crystal	symmetry	method	result
cubic Ca3PCl3	-	evGW0	computed bandgap 4.0 eV
SrRu3B2	P6/mmm, #191	r2SCAN meta-GGA	density ρ 8.36 g/cm3; E_coh 5.71 eV/atom; DOS(EF) 0.64 per eV per atom